First-principles data

formula  space group  case  theory  result
InAl3N4  Cm  point defect N_i  r2SCAN with HSE06 band edges  zero phonon line (electron capture at charge +1) 1.78 eV; relaxation energy (electron capture at charge +1) 1.02 eV; mean phonon energy (electron capture at charge +1) 93 meV; lower bound on the Huang Rhys factor (electron capture at charge +1) 11.0; classical barrier to nonradiative capture (electron capture at charge +1) 0.14 eV; emission peak if radiative (electron capture at charge +1) 0.77 eV
BiNiTeO6 (10-10) surface  P-31c  terminated by Ni (out of NiTe), with 2 O, 2 O, Te (out of NiTe) and Bi2O4 beneath, from the bulk band edges  HSE06  ionization energy 7.33 eV